According to r2SCAN, NiSiO3 (space group P21/c) has a density of 4.37 g cm⁻³, a decomposition energy ΔE_d (compound minus competing phases) of 18 meV per atom and an atomisation energy per atom of 5.83 eV per atom.
At the r2SCAN level, MgHfAs2 (space group R-3m) shows a density of 7.13 g cm⁻³, a decomposition energy ΔE_d (compound minus competing phases) of -8 meV per atom, an atomisation energy per atom of 4.39 eV per atom and an electronic DOS g(E_F) of 0.15 per eV per atom.
According to r2SCAN+rVV10, KSi2As2 (space group Immm) has a density of 3.01 g cm⁻³, a decomposition energy ΔE_d (compound minus competing phases) of 8 meV per atom and an atomisation energy per atom of 3.70 eV per atom.
According to r2SCAN, ScSn3 (space group Cmcm) has a density of 6.73 g cm⁻³, a decomposition energy ΔE_d (compound minus competing phases) of 27 meV per atom and an electronic DOS g(E_F) of 0.38 per eV per atom.